Crystal	System	Functional	Remark	Defect effective U parameter centered on charge state 0 [eV]	Defect effective U parameter centered on charge state -1 [eV]
As-site vacancy near the interface of Al2O3 atop As-terminated In0.5Ga0.5As(001)	3.8 Å from interface 1 toward the In0.5Ga0.5As bulk, top As-terminated (001) In0.5Ga0.5As/Al2O3 boundary, bonds to 2 Ga + 2 In	HISS	one site in one model; includes a wider rearrangement of the stack; not converged with the cell's size; the same calculation in HSE06 missed its lab check	-0.25	0.43